First-principles data

When the reaction O-BCl2* + H2O2 → O-BCl(OOH)* + HCl (co-reactant's ligand exchange; following O-H* + BCl3 → O-BCl2* + HCl; the grafted B is bonded to one O of the surface) on α-cristobalite SiO2(101) with a single-silanol surface concentration of 4.9 × 10¹⁴ cm⁻² (1.63 nm² supercell) is calculated with HSE06-D3(BJ)//r²SCAN+rVV10 (remark: r2SCAN+rVV10 missed its lab check on barriers), the forward barrier from the adsorbed state is 0.38 eV, the barrier height measured from the separated reactants is -0.41 eV, the activation barrier for the reverse reaction, starting from the adsorbed products is 0.46 eV and the overall E_a (max. rise from any state to a later state, incl. desorption) is 0.49 eV.
When the etch step *Ti + *OH + HCl(g) + H2O(g) → *Ti-Cl + H2O(g) + H2O(g) (HCl turning OH into H2O, with H2O as the proton's relay) on hydroxylated anatase TiO2(001), with 4.7 terminal OH per nm² (1.28 nm² cell) is calculated with ωB97M-V//r²SCAN+rVV10 (remark: not checked against measurements; a barrierless path may exist; a higher saddle may lie on the way; the saddle covers only a later part of the step), the activation energy E_a, referenced to the adsorbed state is 0.20 eV.